Simulation summary

compound; space group; theory; average distance from K to its 4 nearest neighbors [Å]
orthorhombic CsKAg2O2; Immm, no. 71; PBEsol; 2.821